Calculated properties

Calculations on orthorhombic Al1 Ga1 Te2 (space group Cmc2<sub>1</sub>, #36) with an optimally tuned hybrid (PBE-based) yield an optimally tuned short-range exact-exchange fraction of 31.3 % and a spread of the Wannier function used for tuning of 3.36 Å².
Calculations on B2 thallium chloride with an optimally tuned hybrid (PBE-based) yield an optimally tuned short-range exact-exchange fraction of 35.9 % and a spread of the Wannier function used for tuning of 2.12 Å².
With an optimally tuned hybrid (PBE-based), we obtain for Sr2YBiO6 (space group P21/c) an optimally tuned short-range exact-exchange fraction of 23.2 % and a spread of the Wannier function used for tuning of 1.17 Å².
With an optimally tuned hybrid (PBE-based), we obtain for monoclinic Ga4 In1 O15 Sc3 Ti1 Zn1 (space group C2, #5) an optimally tuned short-range exact-exchange fraction of 28.7 % and a spread of the Wannier function used for tuning of 0.93 Å².
Calculations on triclinic O7 Sn3 Zn1 (space group P-1, #2) with an optimally tuned hybrid (PBE-based) yield an optimally tuned short-range exact-exchange fraction of 26.3 % and a spread of the Wannier function used for tuning of 0.89 Å².
Calculations on orthorhombic K2 S3 Sb1 Se2 V1 (space group Pnma, #62) with an optimally tuned hybrid (PBE-based) yield an optimally tuned short-range exact-exchange fraction of 31.5 % and a spread of the Wannier function used for tuning of 2.22 Å².
Calculations on tetragonal Hf1 O4 Pb2 (space group P4<sub>2</sub>/mbc, #135) with an optimally tuned hybrid (PBE-based) yield an optimally tuned short-range exact-exchange fraction of 22.0 % and a spread of the Wannier function used for tuning of 1.25 Å².
Calculations on monoclinic Al1 Cs1 Te2 (space group C2/c, #15) with an optimally tuned hybrid (PBE-based) yield an optimally tuned short-range exact-exchange fraction of 41.6 % and a spread of the Wannier function used for tuning of 3.04 Å².
With an optimally tuned hybrid (PBE-based), we obtain for tetragonal Be2 Lu2 O7 Si1 (space group P-42<sub>1</sub>m, #113) an optimally tuned short-range exact-exchange fraction of 30.7 % and a spread of the Wannier function used for tuning of 1.06 Å².
With an optimally tuned hybrid (PBE-based), we obtain for Sr8Ag7Cu(AsO4)8 (space group C2) an optimally tuned short-range exact-exchange fraction of 34.7 % and a spread of the Wannier function used for tuning of 0.89 Å².
With an optimally tuned hybrid (PBE-based), we obtain for trigonal As1 Cd2 Se2 Y1 (space group P-3m1, #164) an optimally tuned short-range exact-exchange fraction of 24.2 % and a spread of the Wannier function used for tuning of 4.29 Å².
Calculations on tetragonal Ga1 In2 Li1 Sb2 Te2 (space group P-4m2, #115) with an optimally tuned hybrid (PBE-based) yield an optimally tuned short-range exact-exchange fraction of 24.0 % and a spread of the Wannier function used for tuning of 4.43 Å².
With an optimally tuned hybrid (PBE-based), we obtain for tetragonal lithium indium oxide an optimally tuned short-range exact-exchange fraction of 24.8 % and a spread of the Wannier function used for tuning of 1.03 Å².
Calculations on BeGa2SiN4 (space group Pc) with an optimally tuned hybrid (PBE-based) yield an optimally tuned short-range exact-exchange fraction of 26.6 % and a spread of the Wannier function used for tuning of 1.39 Å².
With an optimally tuned hybrid (PBE-based), we obtain for tetragonal Hf3 O8 Si1 (space group I-42m, #121) an optimally tuned short-range exact-exchange fraction of 26.8 % and a spread of the Wannier function used for tuning of 1.11 Å².
With an optimally tuned hybrid (PBE-based), we obtain for orthorhombic Ag2 Hg1 I2 S1 (space group Cmc2<sub>1</sub>, #36) an optimally tuned short-range exact-exchange fraction of 40.8 % and a spread of the Wannier function used for tuning of 2.77 Å².